Simulation summary

r²SCAN+rVV10 gives the reaction AlMe2(OiPr) → AlMe(OiPr)* + Me* (AlMe2(OiPr) = isopropoxodimethylaluminium) at a full inhibitor layer of acetic acid (bound by AcOH → C2H3O2* + ½ H2; 6.7 per nm²), less one molecule per cell, on bare copper(111) (surface cell area 1.48 nm²) (remark: an unconfirmed saddle; the inhibitors move aside, over an unknown barrier) a Bader charge of the reacting Cu atom at the transition state of 0.04 e, a Bader charge of the reacting Al atom at the transition state of 2.53 e and a Bader charge of the reacting C atom at the transition state of -0.65 e.